First-principles data

Compound  Symmetry  System  Method  Result
NbSeSi  P4/nmm  (001) in-plane biaxial strain of -1.6%  SOGGA  DOS near EF (about ±0.2 eV) 0.442 states/eV per atom
Ag2AuSn4  R-3m  under 2.5 GPa pressure  PBEsol  DOS near EF (about ±0.2 eV) 0.415 states/eV per atom
Nb2Se3  P21/m  +1.2% biaxial strain in the (100) plane  GFN1-xTB (tight binding)  DOS near EF (about ±0.2 eV) 1.056 states/eV per atom; direction-averaged in-plane stress σip (positive for tension) 1.411 GPa
NiRh2Ru7  P3m1  -  WC  DOS near EF (about ±0.2 eV) 0.990 states/eV per atom